[DFT (PBEsol)] triclinic BaCu8P4 (100) surface (#2), 15.1 Å film: electronic DOS in a window of about ±0.2 eV centered on the Fermi energy = 0.345 states/eV per atom
[DFT (PBEsol)] monoclinic Au2La2Ni (001) surface (#12), 10.5 Å film: electronic DOS in a window of about ±0.2 eV centered on the Fermi energy = 0.850 states/eV per atom
[r2SCAN meta-GGA] tetragonal Cl5Fr2OW (100) surface (#107), 10.7 Å film: electronic DOS in a window of about ±0.2 eV centered on the Fermi energy = 0.545 states/eV per atom
[r2SCAN meta-GGA] monoclinic N2Ra (010) surface (#15), 4.5 Å film: electronic DOS in a window of about ±0.2 eV centered on the Fermi energy = 0.643 states/eV per atom
[HSE06 hybrid DFT] tetragonal AlCa5Mg4 (110) surface (#123), 8.2 Å film: electronic DOS in a window of about ±0.2 eV centered on the Fermi energy = 0.660 states/eV per atom
[PBEsol+U] DyAu2Al2 (P4/nmm), (100) surface, 4.3 Å film: electronic DOS in a window of about ±0.2 eV centered on the Fermi energy = 0.740 states/eV per atom, DOS spin polarization near EF = 12.48 %, largest on-site spin moment = 5.023 μB
[DFT (PBEsol)] hexagonal Cu4Ge2Mn3 (#189): electronic DOS in a window of about ±0.2 eV centered on the Fermi energy = 0.553 states/eV per atom, DOS spin polarization near EF = -24.26 %, arithmetic mean of the Voigt and Reuss shear moduli = 64.27 GPa, modulus of elasticity (Hill average) = 166.9 GPa, C11 = 229.5 GPa, C12 = 101.7 GPa
[DFT-LDA] Mg2PtSn (P4/mmm), (110) surface, 6.6 Å film (remark: doubtful): electronic DOS in a window of about ±0.2 eV centered on the Fermi energy = 0.469 states/eV per atom
[DFT (PBEsol)] monoclinic Cr2HfN5Zr2 (100) surface (#12), 10.4 Å film: electronic DOS in a window of about ±0.2 eV centered on the Fermi energy = 0.436 states/eV per atom, DOS spin polarization near EF = 24.28 %
[r2SCAN meta-GGA] monoclinic Bi2In3Sr2 (100) surface (#12), 11.2 Å film: electronic DOS in a window of about ±0.2 eV centered on the Fermi energy = 0.440 states/eV per atom
[DFT (PBEsol)] tetragonal CoFe4NiPd2 (110) surface (#99), 3.7 Å film: electronic DOS in a window of about ±0.2 eV centered on the Fermi energy = 0.979 states/eV per atom, DOS spin polarization near EF = -60.83 %, largest on-site spin moment = 3.068 μB
[HSE06 hybrid DFT] trigonal AuBiInNi3 (11-20) surface (#156), 4.4 Å film: electronic DOS in a window of about ±0.2 eV centered on the Fermi energy = 0.525 states/eV per atom
[r2SCAN+rVV10] tetragonal IrNi4Sc5 (101) surface (#123), 9.2 Å film: electronic DOS in a window of about ±0.2 eV centered on the Fermi energy = 0.674 states/eV per atom
[optB88-vdW] tetragonal Ge2Rh4Y (001) surface (#136), 9.6 Å film: electronic DOS in a window of about ±0.2 eV centered on the Fermi energy = 0.948 states/eV per atom
[r2SCAN+SOC] La2Au6Al (P-3m1), (11-20) surface, 9.4 Å film: electronic DOS in a window of about ±0.2 eV centered on the Fermi energy = 0.428 states/eV per atom
[DFT (PBEsol)] Ta3W (R-3m), (0001) surface, 3.8 Å film: electronic DOS in a window of about ±0.2 eV centered on the Fermi energy = 0.995 states/eV per atom
[r2SCAN meta-GGA] rhombohedral S2SeY4 (11-20) surface (#166), 7.7 Å film: electronic DOS in a window of about ±0.2 eV centered on the Fermi energy = 0.693 states/eV per atom
[DFT (PBEsol)] rhombohedral CoMn3Si2V2 (#160): electronic DOS in a window of about ±0.2 eV centered on the Fermi energy = 0.369 states/eV per atom, arithmetic mean of the Voigt and Reuss shear moduli = 147.0 GPa, modulus of elasticity (Hill average) = 373.3 GPa, C11 = 466.4 GPa, C12 = 173.8 GPa, C13 = 170.4 GPa
[HSE06 hybrid DFT] CuTe2Ti6, (10-10)-oriented film, about 12 Å thick (on the ordered crystal's own axes) (remark: doubtful: the cells may be in different spin or electronic states, so their differences needn't come from the stated change): electronic DOS in a window of about ±0.2 eV centered on the Fermi energy = 0.757 states/eV per atom
[DFT (PBEsol)] Al6FeGa2, (10-10)-oriented film, about 12 Å thick (on the ordered crystal's own axes), with In for the outermost Al: electronic DOS in a window of about ±0.2 eV centered on the Fermi energy = 0.370 states/eV per atom, DOS spin polarization near EF = 2.75 %, largest on-site spin moment = 0.474 μB
[r2SCAN meta-GGA] orthorhombic Ge2LaPt (#63): electronic DOS in a window of about ±0.2 eV centered on the Fermi energy = 0.340 states/eV per atom
[DFT (PBEsol)] rhombohedral C3Hf2Ta2 (11-20) surface (#160), 4.8 Å film: electronic DOS in a window of about ±0.2 eV centered on the Fermi energy = 0.732 states/eV per atom
[r2SCAN meta-GGA] BaCuGa2 (Cmcm), (001) surface, 14.2 Å film (remark: doubtful): electronic DOS in a window of about ±0.2 eV centered on the Fermi energy = 0.432 states/eV per atom
[BEEF-vdW] monoclinic Co7Nb2 (001) surface (#12), 17.5 Å film: electronic DOS in a window of about ±0.2 eV centered on the Fermi energy = 1.365 states/eV per atom, DOS spin polarization near EF = -48.58 %, largest on-site spin moment = 1.469 μB